| formula | theory | remark | refractive index at 633 nm |
|---|---|---|---|
| amorphous B45N35H20 at 2.505 g/cm³ | r2SCAN with HSE06's shift | a learned potential made the glass; this method failed a lab check: refractive index | 2.357 |
| amorphous Zn0.6W0.2In0.11Si0.09O1.54 | r2SCAN with HSE06's shift | a learned potential made the glass | 1.929 |
| amorphous boron-carbon-nitrogen-hydrogen (27 at.% B, 8 at.% C, 23 at.% N and 42 at.% H, 1.964 g/cm3) | r2SCAN with HSE06's shift | a learned potential made the glass; this method failed a lab check: refractive index | 1.977 |
| amorphous Si-N (31 at.% N, balance Si, 2.279 g/cm3) | r2SCAN with HSE06's shift | a learned potential made the glass; this method failed a lab check: refractive index | 3.019 |
| amorphous Zn0.52Ga0.48O1.24 | r2SCAN with HSE06's shift | a learned potential made the glass | 1.935 |